Calculations on orthorhombic C13H12S2 (P21212) with DFT-HSE06 yield a theoretical band gap of 4.32 eV.
Calculations on orthorhombic RbCa2IO6 (Pnnm) with DFT-HSE06 yield a theoretical band gap of 4.69 eV.